First-principles data

[r²SCAN+rVV10] CuTeSCl (space group P21/c): electron density-of-states effective mass = 2.11 m_e, lightest principal electron mass = 0.80 m_e, effective electron mass mn* in the direction of largest mass = 3.07 m_e, interband spacing to the next-higher band at the electron band edge = 0.02 eV, hole density-of-states effective mass = 6.66 m_e, hole effective mass in the lightest direction = 2.26 m_e
[r²SCAN+rVV10] RbAgTe (space group I41md): electron density-of-states effective mass = 0.13 m_e, lightest principal electron mass = 0.09 m_e, effective electron mass mn* in the direction of largest mass = 0.18 m_e, interband spacing to the next-higher band at the electron band edge = 2.03 eV, hole density-of-states effective mass = 0.68 m_e, hole effective mass in the lightest direction = 0.10 m_e
[r²SCAN+rVV10] Lu2CCl2 (space group P3m1): electron density-of-states effective mass = 3.49 m_e, lightest principal electron mass = 0.43 m_e, interband spacing to the next-higher band at the electron band edge = 3.18 eV, hole density-of-states effective mass = 10.50 m_e, hole effective mass in the lightest direction = 1.68 m_e, separation ΔE between the top valence band and the next lower band at the hole band edge = 0.00 eV
[r²SCAN+U] PbNi3O6 (space group R3): electron density-of-states effective mass = 2.59 m_e, minimum CB to CB+1 separation ΔE_min around the CBM = 0.70 eV, lightest principal electron mass = 0.90 m_e, effective electron mass mn* in the direction of largest mass = 1.50 m_e, interband spacing to the next-higher band at the electron band edge = 0.97 eV, hole density-of-states effective mass = 6.65 m_e
[r²SCAN+rVV10] ReAlSi (space group C2/m): electron density-of-states effective mass = 0.78 m_e, lightest principal electron mass = 0.29 m_e, effective electron mass mn* in the direction of largest mass = 0.97 m_e, interband spacing to the next-higher band at the electron band edge = 1.59 eV, hole density-of-states effective mass = 0.78 m_e, hole effective mass in the lightest direction = 0.18 m_e
[r²SCAN+rVV10] NbSe2Cl2 (space group C2/m): electron density-of-states effective mass = 4.40 m_e, lightest principal electron mass = 0.22 m_e, effective electron mass mn* in the direction of largest mass = 14.9 m_e, interband spacing to the next-higher band at the electron band edge = 1.03 eV, hole density-of-states effective mass = 2.85 m_e, hole effective mass in the lightest direction = 0.76 m_e
[DFT (r2SCAN)] KTl(SeH)2 (space group I4/m): electron density-of-states effective mass = 0.27 m_e, lightest principal electron mass = 0.27 m_e, effective electron mass mn* in the direction of largest mass = 0.29 m_e, interband spacing to the next-higher band at the electron band edge = 0.71 eV, hole density-of-states effective mass = 0.87 m_e, hole effective mass in the lightest direction = 0.72 m_e
[DFT (r2SCAN)] BaMn2P2 (space group I4/mmm): electron density-of-states effective mass = 0.57 m_e, lightest principal electron mass = 0.26 m_e, effective electron mass mn* in the direction of largest mass = 0.84 m_e, interband spacing to the next-higher band at the electron band edge = 0.66 eV, hole density-of-states effective mass = 1.95 m_e, hole effective mass in the lightest direction = 0.73 m_e
[r²SCAN+rVV10] NaMnP (space group P4/nmm): electron density-of-states effective mass = 3.12 m_e, lightest principal electron mass = 1.38 m_e, effective electron mass mn* in the direction of largest mass = 1.92 m_e, interband spacing to the next-higher band at the electron band edge = 0.00 eV, hole density-of-states effective mass = 2.81 m_e, hole effective mass in the lightest direction = 0.52 m_e
[r²SCAN+rVV10] CsSnICl2 (space group P4/mbm): electron density-of-states effective mass = 0.42 m_e, lightest principal electron mass = 0.05 m_e, effective electron mass mn* in the direction of largest mass = 1.45 m_e, interband spacing to the next-higher band at the electron band edge = 0.64 eV, hole density-of-states effective mass = 0.13 m_e, hole effective mass in the lightest direction = 0.05 m_e
[r²SCAN+D4] Ga4P3HS (space group Pmn21): electron density-of-states effective mass = 1.17 m_e, minimum CB to CB+1 separation ΔE_min around the CBM = 0.00 eV, lightest principal electron mass = 0.34 m_e, effective electron mass mn* in the direction of largest mass = 6.34 m_e, interband spacing to the next-higher band at the electron band edge = 0.16 eV, hole density-of-states effective mass = 0.70 m_e
[r²SCAN+rVV10] Cs2Au2P2S6 (space group C2/m): electron density-of-states effective mass = 0.69 m_e, lightest principal electron mass = 0.23 m_e, effective electron mass mn* in the direction of largest mass = 3.23 m_e, interband spacing to the next-higher band at the electron band edge = 0.71 eV, hole density-of-states effective mass = 1.98 m_e, hole effective mass in the lightest direction = 1.14 m_e
[r²SCAN+rVV10] InCrBr3 (space group C2/c): electron density-of-states effective mass = 4.29 m_e, lightest principal electron mass = 1.99 m_e, effective electron mass mn* in the direction of largest mass = 11.47 m_e, interband spacing to the next-higher band at the electron band edge = 0.34 eV, hole density-of-states effective mass = 7.58 m_e, hole effective mass in the lightest direction = 2.70 m_e
[r²SCAN+D4] GeI2 (germanium diiodide) (space group R-3m): electron density-of-states effective mass = 0.48 m_e, minimum CB to CB+1 separation ΔE_min around the CBM = 0.41 eV, lightest principal electron mass = 0.26 m_e, effective electron mass mn* in the direction of largest mass = 2.11 m_e, interband spacing to the next-higher band at the electron band edge = 0.51 eV, hole density-of-states effective mass = 4.06 m_e
[DFT (r2SCAN)] Ga2SiO5 (space group Pnnm): electron density-of-states effective mass = 0.38 m_e, lightest principal electron mass = 0.36 m_e, effective electron mass mn* in the direction of largest mass = 0.40 m_e, interband spacing to the next-higher band at the electron band edge = 2.55 eV, hole density-of-states effective mass = 7.13 m_e, hole effective mass in the lightest direction = 3.38 m_e
[DFT (r2SCAN)] Bi2GeO5 (space group Cmc21): electron density-of-states effective mass = 0.62 m_e, lightest principal electron mass = 0.41 m_e, effective electron mass mn* in the direction of largest mass = 1.55 m_e, interband spacing to the next-higher band at the electron band edge = 1.19 eV, hole density-of-states effective mass = 2.79 m_e, hole effective mass in the lightest direction = 0.89 m_e
[DFT (r2SCAN)] SnO (tin monoxide) (space group P21/c): electron density-of-states effective mass = 1.48 m_e, lightest principal electron mass = 0.33 m_e, effective electron mass mn* in the direction of largest mass = 3.07 m_e, interband spacing to the next-higher band at the electron band edge = 1.21 eV, hole density-of-states effective mass = 1.05 m_e, hole effective mass in the lightest direction = 0.38 m_e
[DFT (r2SCAN)] Ac3AlO6 (space group Cmc21): electron density-of-states effective mass = 0.40 m_e, lightest principal electron mass = 0.38 m_e, effective electron mass mn* in the direction of largest mass = 0.43 m_e, interband spacing to the next-higher band at the electron band edge = 1.05 eV, hole density-of-states effective mass = 3.72 m_e, hole effective mass in the lightest direction = 2.65 m_e
[r²SCAN+rVV10] BiSI (bismuth sulfoiodide) (space group P3m1): electron density-of-states effective mass = 1.83 m_e, lightest principal electron mass = 1.25 m_e, effective electron mass mn* in the direction of largest mass = 1.88 m_e, interband spacing to the next-higher band at the electron band edge = 0.71 eV, hole density-of-states effective mass = 5.35 m_e, hole effective mass in the lightest direction = 0.85 m_e
[r²SCAN+rVV10] ScNbIr2Bi2 (space group I-42d): electron density-of-states effective mass = 0.93 m_e, lightest principal electron mass = 0.39 m_e, effective electron mass mn* in the direction of largest mass = 1.38 m_e, interband spacing to the next-higher band at the electron band edge = 0.19 eV, hole density-of-states effective mass = 3.14 m_e, hole effective mass in the lightest direction = 0.95 m_e
[r²SCAN+rVV10] PbBI5 (space group P4/n): electron density-of-states effective mass = 2.74 m_e, lightest principal electron mass = 0.11 m_e, effective electron mass mn* in the direction of largest mass = 5.40 m_e, interband spacing to the next-higher band at the electron band edge = 0.03 eV, hole density-of-states effective mass = 1.16 m_e, hole effective mass in the lightest direction = 0.21 m_e
[r²SCAN+rVV10] Mn2ZnAs2 (space group C2/m): electron density-of-states effective mass = 1.11 m_e, lightest principal electron mass = 0.21 m_e, effective electron mass mn* in the direction of largest mass = 2.22 m_e, interband spacing to the next-higher band at the electron band edge = 0.99 eV, hole density-of-states effective mass = 3.62 m_e, hole effective mass in the lightest direction = 0.47 m_e
[r²SCAN+rVV10] KCrTe (space group P4/nmm): electron density-of-states effective mass = 0.18 m_e, lightest principal electron mass = 0.19 m_e, effective electron mass mn* in the direction of largest mass = 0.19 m_e, interband spacing to the next-higher band at the electron band edge = 0.93 eV, hole density-of-states effective mass = 3.34 m_e, hole effective mass in the lightest direction = 0.68 m_e
[r²SCAN+D4] 2H-molybdenum diselenide (space group P63/mmc): electron density-of-states effective mass = 3.35 m_e, minimum CB to CB+1 separation ΔE_min around the CBM = 0.00 eV, lightest principal electron mass = 0.54 m_e, effective electron mass mn* in the direction of largest mass = 43.51 m_e, interband spacing to the next-higher band at the electron band edge = 0.00 eV, hole density-of-states effective mass = 1.19 m_e; vs expt.: MoSe2 (P63/mmc): electron mass 0.8 m_e (monolayer)
[DFT (r2SCAN)] Li2AgSb (space group F-43m): electron density-of-states effective mass = 0.13 m_e, lightest principal electron mass = 0.15 m_e, effective electron mass mn* in the direction of largest mass = 0.15 m_e, interband spacing to the next-higher band at the electron band edge = 1.71 eV, hole density-of-states effective mass = 0.93 m_e, hole effective mass in the lightest direction = 0.21 m_e
[r²SCAN+D4] Li4(OH)2Se (space group C2/m): electron density-of-states effective mass = 0.50 m_e, minimum CB to CB+1 separation ΔE_min around the CBM = 1.91 eV, lightest principal electron mass = 0.36 m_e, effective electron mass mn* in the direction of largest mass = 0.64 m_e, interband spacing to the next-higher band at the electron band edge = 2.12 eV, hole density-of-states effective mass = 5.07 m_e
[r²SCAN+rVV10] CsIO3 (cesium iodate) (space group Pmn21): electron density-of-states effective mass = 0.66 m_e, lightest principal electron mass = 0.46 m_e, effective electron mass mn* in the direction of largest mass = 1.19 m_e, interband spacing to the next-higher band at the electron band edge = 0.41 eV, hole density-of-states effective mass = 0.90 m_e, hole effective mass in the lightest direction = 0.66 m_e
[r²SCAN+rVV10] ZnIn2ZrS5 (space group P3m1): electron density-of-states effective mass = 3.47 m_e, lightest principal electron mass = 0.66 m_e, interband spacing to the next-higher band at the electron band edge = 1.71 eV, hole density-of-states effective mass = 1.75 m_e, hole effective mass in the lightest direction = 0.48 m_e, separation ΔE between the top valence band and the next lower band at the hole band edge = 0.00 eV
[r²SCAN+rVV10] CsAu3S2 (space group P-3m1): electron density-of-states effective mass = 0.83 m_e, lightest principal electron mass = 0.35 m_e, effective electron mass mn* in the direction of largest mass = 0.43 m_e, interband spacing to the next-higher band at the electron band edge = 0.96 eV, hole density-of-states effective mass = 1.08 m_e, hole effective mass in the lightest direction = 0.45 m_e
[r²SCAN+rVV10] SbTeI (space group P3m1): electron density-of-states effective mass = 0.49 m_e, lightest principal electron mass = 0.38 m_e, effective electron mass mn* in the direction of largest mass = 0.78 m_e, interband spacing to the next-higher band at the electron band edge = 0.40 eV, hole density-of-states effective mass = 1.50 m_e, hole effective mass in the lightest direction = 0.55 m_e
[r²SCAN+rVV10] BaGa2Se4 (space group Cccm): electron density-of-states effective mass = 0.37 m_e, lightest principal electron mass = 0.35 m_e, effective electron mass mn* in the direction of largest mass = 0.41 m_e, interband spacing to the next-higher band at the electron band edge = 1.36 eV, hole density-of-states effective mass = 2.42 m_e, hole effective mass in the lightest direction = 0.76 m_e
[r²SCAN+rVV10] Si7AsH7 (space group Pm): electron density-of-states effective mass = 1.35 m_e, lightest principal electron mass = 0.19 m_e, effective electron mass mn* in the direction of largest mass = 1.57 m_e, interband spacing to the next-higher band at the electron band edge = 0.71 eV, hole density-of-states effective mass = 1.24 m_e, hole effective mass in the lightest direction = 0.27 m_e